DFT results

When ZnCdBeSe3 (space group P3m1, no. 156) is calculated with PET-OMAD-S+D3(BJ) (machine-learned potential), the cell volume per atom is 21.6 Å³ per atom. When TiCdPAs (space group R3m, no. 160) is calculated with PET-OMat-S (machine-learned potential), the formation energy per atom is -0.22 eV/atom. When the (11-20) surface plane of cobalt monoaluminide (CoAl) (space group R-3m, no. 166) (4.1 Å film) is calculated with DFT-PBE, the γ_surf is 1.90 J m-2. When CuPt-ordered In0.5Al0.5P (space group R3m, no. 160) is calculated with GFN1-xTB (tight binding), the VRH shear modulus G is 28.28 GPa, the E_Hill is 74.45 GPa, the C11 is 109.2 GPa, the C12 is 50.98 GPa, the C13 is 42.10 GPa and the C33 is 119.1 GPa. When the ordered Sc0.5In0.5N (11-20) surface (space group P3m1, no. 156) (5.3 Å film) is calculated with PET-OMat-S+D3(BJ) (machine-learned potential), the γ_surf is 1.79 J m-2. When the body-centered tetragonal indium metal (1 0 0) surface (5.0 Å film) is calculated with DFT (LDA) (remark: doubtful: it includes the strain energy of another functional's geometry), the γ_surf is 0.63 J m-2. Experiment gives In (I4/mmm) a mean surface energy of 0.674 J/m² (high temperature, near melting point). We ran r²SCAN+D3(BJ) on a neutral Sn monovacancy (V_Sn) in ordered Sn0.25Si0.75C (space group P-43m, no. 215) (64-atom cell) and found that its cell spin magnetic moment is 2 Bohr magnetons and its largest local magnetic moment (spin contribution) is 0.289 Bohr magnetons. When the bcc strontium (3 1 1) surface (8.0 Å film) is calculated with DFT-PBEsol, the γ_surf is 0.46 J m-2. When the Si3C (1 0 0) surface (space group Pmn2_1, no. 31) (5.0 Å film) is calculated with DFT-r2SCAN, the workfunction is 4.61 eV. We ran DFT-HSE06 on a neutral P monovacancy (V_P) (site 1 of 2) in ordered AlP0.75As0.25 (space group Amm2, no. 38) (32-atom cell) and found that its theoretical largest gap near EF is 1.126 eV and its theoretical occupied-unoccupied gap is 0.000 eV. When the Sn2AuPd (10-10) surface (space group P-3m1, no. 164) (11.0 Å film) is calculated with DFT-PBE, the workfunction is 4.20 eV. When N substituting for C (site 3 of 5) in SiC (space group P3m1) (1 in 20) is calculated with PBEsol+D3(BJ) (remark: doubtful), the cell spin magnetic moment is 0.002 Bohr magnetons and the largest local magnetic moment (spin contribution) is 0.000 Bohr magnetons. When a Fe substitutional on Zn (Fe_Zn) (next to 2 S and 2 Se) in Zn3Mg3S2Se4 (space group P-4m2, no. 115) (16.7% Fe) is calculated with HSEsol (remark: doubtful), the theoretical largest gap near EF is 2.228 eV. We ran DFT-PBE on Sn2RbKO3 (space group R-3m, no. 166) and found that its average electron effective mass is 0.33 mₑ. When InAl5Y2N8 (space group R-3m, no. 166) is calculated with DFT-PBEsol, the directional harmonic mean hole mass ⟨1/mh*⟩⁻¹ is 0.663 mₑ and the highest Γ-point phonon frequency of the simulation cell is 713.1 cm^-1. We ran RPBE on the GeSn2N4 (0 1 0) surface (space group P2_1/m, no. 11) (6.6 Å film) and found that its CBM depth below vacuum is 5.08 eV. We ran DFT-PBE on ordered In0.5Al1.5O3 (space group R3, no. 146) and found that its average electron effective mass is 0.35 mₑ. When a B substitutional on C (B_C) (site 2 of 4) in NbSi3C4 (space group P3m1, no. 156) (1 in 16) is calculated with LAK, the electronic density of states near the Fermi level (within about 0.4 eV) is 0.254 states/eV per atom. When a Pb substitutional on Nb (Pb_Nb) (3-fold site) in NbTa2N3 (space group P3, no. 143) (1 in 6) is calculated with PET-OMat-S (machine-learned potential), the substitution energy E_sub is 4.98 eV. We ran DFT-PBEsol on a sheet of BiSbTe3 and found that its CBM depth below vacuum is 4.39 eV. When the (110) surface of TiZrCN (space group P4/mmm) (11.2 Å film) is calculated with WC, the electronic density of states near the Fermi level (within about 0.2 eV) is 0.362 states/eV per atom. We ran DFT (LDA) on the ordered HgSe0.5Te0.5 (1 1 0) surface (space group Pmc2_1, no. 26) (3.9 Å film) and found that its theoretical direct band gap is 0.862 eV. We ran DFT-PBE on Pb substituting for Sb in a sheet of SbNbSe4 (under +3% of biaxial strain in its plane, 16.7% Pb) and found that its electronic density of states near the Fermi level (within about 0.4 eV) is 0.287 states/eV per atom. When the gamma′-Co3Nb (1 1 1) surface (10.3 Å film) is calculated with DFT-PBEsol, the γ_surf is 3.00 J m-2.